{"formula": "TaAlB", "sg": "Cmcm", "xc": "r²SCAN", "calculated energy gap including spin-orbit interaction [eV]": 0.00}